DFT results

At the ωB97M-V without VV10//ωB97X-D3(BJ) level, gaseous Mo(Me-amd)2 (name: bis(N,N'-dimethylacetamidinato)molybdenum) (remark: not checked against measurements) shows a mean static electronic polarizability volume α′ of 26.4 Å^3.
At the ωB97M-V without VV10//ωB97X-D3(BJ) level, gaseous RhCp(CO)(NMe3) (name: carbonyl(cyclopentadienyl)(trimethylamine)rhodium) (remark: not checked against measurements) shows a mean static electronic polarizability volume α′ of 22.2 Å^3.
At the ωB97M-V without VV10//ωB97X-D3(BJ) level, gaseous HfCl4(AsH3) (name: (arsine)tetrachlorohafnium) (remark: not checked against measurements) shows a mean static electronic polarizability volume α′ of 19.2 Å^3.
At the ωB97M-V without VV10//ωB97X-D3(BJ) level, gaseous Rh(OH)2 (name: dihydroxorhodium) (remark: not checked against measurements) shows a mean static electronic polarizability volume α′ of 6.76 Å^3.
According to ωB97M-V without VV10//ωB97X-D3(BJ), gaseous AlMe(acac) (name: (acetylacetonato)(methyl)aluminium) (remark: not checked against measurements) has a mean static electronic polarizability volume α′ of 18.7 Å^3.
At the ωB97M-V without VV10//ωB97X-D3(BJ) level, gaseous V(OMe)3 (name: trimethoxovanadium) (remark: not checked against measurements) shows a mean static electronic polarizability volume α′ of 13.6 Å^3.
At the ωB97M-V without VV10//ωB97X-D3(BJ) level, gaseous ZrCp2Me2 (name: bis(cyclopentadienyl)dimethylzirconium) (remark: not checked against measurements) shows a mean static electronic polarizability volume α′ of 25.0 Å^3.
According to ωB97M-V without VV10//ωB97X-D3(BJ), gaseous ZnMe2(NHMe2) (name: (dimethylamine)dimethylzinc) (remark: not checked against measurements) has a mean static electronic polarizability volume α′ of 13.4 Å^3.
According to ωB97M-V without VV10//ωB97X-D3(BJ), gaseous AsHBr2 (name: dibromoarsine) (remark: not checked against measurements) has a mean static electronic polarizability volume α′ of 11.5 Å^3.
According to ωB97M-V without VV10//ωB97X-D3(BJ), gaseous NS (name: nitrogen monosulfide) (remark: not checked against measurements) has a mean static electronic polarizability volume α′ of 3.84 Å^3.
According to ωB97M-V without VV10//ωB97X-D3(BJ), gaseous NCl2 (name: nitrogen dichloride) (remark: not checked against measurements) has a mean static electronic polarizability volume α′ of 6.10 Å^3.
At the ωB97M-V without VV10//ωB97X-D3(BJ) level, gaseous IrOCl2 (name: dichlorooxoiridium) (remark: not checked against measurements) shows a mean static electronic polarizability volume α′ of 10.4 Å^3.
At the ωB97M-V without VV10//ωB97X-D3(BJ) level, gaseous SnMe (name: methyltin) (remark: not checked against measurements) shows a mean static electronic polarizability volume α′ of 9.97 Å^3.
According to ωB97M-V without VV10//ωB97X-D3(BJ), gaseous n-C4F9 (name: nonafluorobutyl radical) (remark: not checked against measurements) has a mean static electronic polarizability volume α′ of 8.68 Å^3.
According to ωB97M-V without VV10//ωB97X-D3(BJ), gaseous GeH3(CF3) (name: (trifluoromethyl)germane) (remark: not checked against measurements) has a mean static electronic polarizability volume α′ of 7.14 Å^3.
According to ωB97M-V without VV10//ωB97X-D3(BJ), gaseous SnMe(NMe2) (name: (dimethylamido)(methyl)tin) (remark: not checked against measurements) has a mean static electronic polarizability volume α′ of 14.4 Å^3.